optB88-vdW//r²SCAN+rVV10 run on clean (111) surface of copper, (1,3-cyclohexadiene)(methylcyclopentadienyl)iridium adsorbed, 0.88 nm² cell (remark: not checked against measurements) finished: adsorption energy for molecular (undissociated) adsorption, negative if favourable = -0.82 eV
transition-state theory on optB88-vdW//r²SCAN+rVV10 run on a-SiO2 with an OH site density of 4.1 sites/nm², reaction O-[C5H10F3Si]* + MoO2Cl2 → O-MoOCl2(O[C5H10F3Si])* at a full inhibitor layer of (dimethylamino)dimethyl(3,3,3-trifluoropropyl)silane (bound by SiMe2(C2H4CF3)(NMe2) + H* → SiC5H10F3* + C2H7N; 2.1 per nm²), less one molecule per cell,, 1.45 nm² cell, gas at 10 Pa (remark: not checked against measurements; one patch of a glass that a learned potential made; the slab has a lower form; with estimated vibrations) finished: log10 of the rate constant from the adsorbed state in s⁻¹ at 400 °C = 0.5
transition-state theory on optB88-vdW//r²SCAN+rVV10 run on clean (0001) surface of ruthenium, TiBr4 adsorbed on a full inhibitor layer of aniline (bound by aniline → C6H6N* + ½ H2; 1.9 per nm²), 1.57 nm² cell, gas at 10 Pa (remark: not checked against measurements; with estimated vibrations) finished: log10 of the equilibrium fractional coverage of the molecular (non-dissociated) precursor state at 400 °C, ignoring its reactions = -3.4
optB88-vdW//r²SCAN+rVV10 run on amorphous HfO2 with 6.7 OH per nm², reaction O-H* + Hf(NMe2)4 → O-Hf(NMe2)3* + HNMe2 (Hf(NMe2)4 = tetrakis(dimethylamido)hafnium) at a full inhibitor layer of pyrrole (bound by pyrrole + OH* → C4H4N* + H2O; 3.3 per nm²), less one molecule per cell,, 1.19 nm² cell (remark: not checked against measurements; one patch of a glass that a learned potential made; the top may be a constrained point on the way into the layer) finished: activation energy from the adsorbed state = 0.28 eV
r²SCAN+rVV10 run on bare TiN(100), reaction MoCl5 → MoCl4* + Cl* at a full inhibitor layer of isopropanol (bound by iPrOH → C3H7O* + ½ H2; 5.0 per nm²), 1.78 nm² cell (remark: not checked against measurements; a product has no bond to the surface, and might desorb) finished: adsorbed-product state energy with respect to the isolated reactants = -2.33 eV
r²SCAN+rVV10 run on W(110), with half a layer of O in threefold hollows (2×1), reaction Hf(NMe2)4 → C8H23HfN4* + H* (by C-H scission, on the surface's metal atoms; Hf(NMe2)4 = tetrakis(dimethylamido)hafnium) at a full inhibitor layer of (dimethylamino)trimethylsilane (bound by SiMe3(NMe2) → SiC3H9* + C2H6N*; 1.2 per nm²), 1.70 nm² cell (remark: not checked against measurements; a product has no bond to the surface, and might desorb) finished: adsorbed-product state energy with respect to the isolated reactants = -0.28 eV